r2SCAN+rVV10 run on FeS (space group P-62m) finished: G = 30 GPa, tensile modulus = 81 GPa
r2SCAN run on Ru₂TeO₆ (space group P4₂/mnm, tetragonal) finished: net spin moment = 0.0 μB/atom